We ran r²SCAN on HSE06 geometries on a complex of Zr substituting for Hf and Si substituting for Hf in monoclinic HfO₂ (charge +1, spin 1/2, about C1 symmetry, nucleus: Hf with 7 O at 2.05 to 2.23 Å, 2.18 Å from the atom with the most spin) and found that its net spin on the atom (in its Voronoi cell) is -0.005 electrons.